Computed values

According to DFT-PBE, tetragonal Sc5Ni15B (scandium nickel boride) (space group P4/mmm, #123) has a volume of 12.5 Å³/atom.